We ran r2SCAN on the (1 1 -1) surface plane of spodumene (LiAlSi2O6) (terminated by Li over O) and found that its outer atoms move out from slab middle (Li) is -0.12 Å.
We ran r2SCAN+rVV10 on the (0 1 0) surface plane of YPSe3S in P-1 (terminated by Se over Se and PSe) and found that its outer atoms move out from slab middle (Se) is -0.01 Å.